formula; symmetry; system; theory; result
rocksaline MgMoN2; -; (0001)-plane biaxial strain: +3%; CHGNet 0.3.0+D3(BJ) (machine-learned potential); "energy difference ΔE with respect to the unstrained lattice 20.31 meV per atom; avg. in-plane stress (+ = tension) 11.28 GPa"
Pb4Ga4GeS12; P-421c; +3.6% biaxial strain in the (001) plane; PET-OMAD-S (machine-learned potential); "energy difference ΔE with respect to the unstrained lattice 11.24 meV per atom; avg. in-plane stress (+ = tension) 1.990 GPa"
BTe3O3F15; P63/m; (0001)-plane biaxial strain: -1.5%; PET-OMAD-S+D3(BJ) (machine-learned potential); "energy difference ΔE with respect to the unstrained lattice 0.779 meV per atom; avg. in-plane stress (+ = tension) -0.596 GPa"
Al4SiC4; P63mc; (0001)-plane biaxial strain: -3%; PET-OMAD-S+D3(BJ) (machine-learned potential); "energy difference ΔE with respect to the unstrained lattice 31.50 meV per atom; avg. in-plane stress (+ = tension) -16.34 GPa"
CdCoF5; Immm; under +1.2% shear between [010] and [001]; SevenNet-l3i5 (machine-learned potential); "energy difference ΔE with respect to the unstrained lattice 0.060 meV per atom; shear component of the stress tensor 0.108 GPa"
In2AlTeSe2; Cm; (001)-plane biaxial strain: -2%; PET-OMAD-S+D3(BJ) (machine-learned potential); "energy difference ΔE with respect to the unstrained lattice 6.205 meV per atom; avg. in-plane stress (+ = tension) -1.835 GPa"
ilmenite-type ZnTiO3; -; -0.5% strain applied along the [0001] axis; rigid-ion Morse (force field); "energy difference ΔE with respect to the unstrained lattice 0.201 meV per atom; uniaxial stress (tension positive) -1.255 GPa"
Ga2Se2Te; I41md; (001)-plane biaxial strain: +1.5%; DFT (r2SCAN); "energy difference ΔE with respect to the unstrained lattice 2.343 meV per atom; avg. in-plane stress (+ = tension) 0.933 GPa"
ferroelectric orthorhombic HfO2; -; under +3.38% shear between [010] and [001]; DFT (r2SCAN); "energy difference ΔE with respect to the unstrained lattice 3.854 meV per atom; shear component of the stress tensor 3.274 GPa"
RbLiSe; P4/nmm; uniaxial strain ∥ [100]: +2.4%, transverse dimensions constant; PET-OMat-S+D3(BJ) (machine-learned potential); "energy difference ΔE with respect to the unstrained lattice 1.990 meV per atom; uniaxial stress (tension positive) 1.031 GPa"
HgB2GeO6; R-3; (11-20) plane strained biaxially by -2.25%, remaining dimensions unchanged; DFT-PBEsol; "energy difference ΔE with respect to the unstrained lattice 11.92 meV per atom; avg. in-plane stress (+ = tension) -8.774 GPa"
In2SnS; I-42d; (001)-plane biaxial strain: +3%; WC; "energy difference ΔE with respect to the unstrained lattice 7.533 meV per atom; avg. in-plane stress (+ = tension) 1.242 GPa"
VAu4; C2/m; (001) plane strained biaxially by -2.4%, remaining dimensions unchanged; PET-OMat-S (machine-learned potential); "energy difference ΔE with respect to the unstrained lattice 19.23 meV per atom; avg. in-plane stress (+ = tension) -7.981 GPa"
Zr2CrAg; P4/mmm; (001)-plane biaxial strain: -2%; SevenNet-l3i5 (machine-learned potential); "energy difference ΔE with respect to the unstrained lattice 4.402 meV per atom; avg. in-plane stress (+ = tension) -1.850 GPa"
Fe3Pt12Al; P4/mmm; (001)-plane biaxial strain: +1.5%; EAM (force field); "energy difference ΔE with respect to the unstrained lattice 4.638 meV per atom; avg. in-plane stress (+ = tension) 3.415 GPa"
Sb4Te3; R-3m; -1.5% biaxial strain in the (0001) plane; r²SCAN+D3(BJ); "energy difference ΔE with respect to the unstrained lattice 3.536 meV per atom; avg. in-plane stress (+ = tension) -1.196 GPa"
Sn2PtS6; C2/m; (001)-plane biaxial strain: -1.5%; PET-OMat-S+D3(BJ) (machine-learned potential); "energy difference ΔE with respect to the unstrained lattice 2.587 meV per atom; avg. in-plane stress (+ = tension) -1.388 GPa"
MnAl; Pm-3m; +1.5% uniaxial strain along [111], other dimensions held; CHGNet 0.3.0 (machine-learned potential); "energy difference ΔE with respect to the unstrained lattice 1.606 meV per atom; uniaxial stress (tension positive) 2.280 GPa"
UO3; P212121; under +1.8% shear between [100] and [010]; LDA+U; "energy difference ΔE with respect to the unstrained lattice 1.319 meV per atom; shear component of the stress tensor 1.792 GPa"
La6AgAuO12; C2/m; -4.5% biaxial strain in the (001) plane, other dimensions held; MACE-MPA-0 (machine-learned potential); "energy difference ΔE with respect to the unstrained lattice 69.81 meV per atom; avg. in-plane stress (+ = tension) -17.50 GPa"
GaAlS3; Cmc21; (010)-plane biaxial strain: -2.25%; r²SCAN+D3(BJ); "energy difference ΔE with respect to the unstrained lattice 12.89 meV per atom; avg. in-plane stress (+ = tension) -4.755 GPa"
Sn2PtS3Se3; P3m1; (0001)-plane biaxial strain: +0.8%; MACE-MPA-0+D3(BJ) (machine-learned potential); "energy difference ΔE with respect to the unstrained lattice 1.396 meV per atom; avg. in-plane stress (+ = tension) 1.213 GPa"
α-As; -; uniaxial strain ∥ [1-100]: +2%, transverse dimensions constant; DFT (LDA); "energy difference ΔE with respect to the unstrained lattice 3.541 meV per atom; uniaxial stress (tension positive) 3.014 GPa"
In4AlP4As; R3m; (11-20)-plane biaxial strain: -1%; PET-OMAD-S+D3(BJ) (machine-learned potential); "energy difference ΔE with respect to the unstrained lattice 1.874 meV per atom; avg. in-plane stress (+ = tension) -1.275 GPa"